DFT results

crystal; system; theory; remark; Hf 4f7/2 core ionization energy (relative to the vacuum level of the surface with no adsorbate, calibrated using one experimental peak) [eV]
fluorinated (001) surface of monoclinic HfO2 with a bridging F coverage of 7.6 nm⁻²; "surface Hf atom (bonded to 4 O and 2 F, and to F of the adsorbate; 1.0 Å below the adsorbate-free surface's top heavy atom) beside reacted MoF6 (split into F5Mo (on Hf and O) and F (on Hf)), surface concentration Γ = 0.95 nm⁻²"; HSE06 ΔSCF on r2SCAN+rVV10 geometries; "its lab check passed, but had no case like this; one of several forms of this termination; the surface is metastable, as it has a lower form; its calibration, in a metal, may not carry over; other products may be lower; less sure for a transition metal in a compound"; 22.76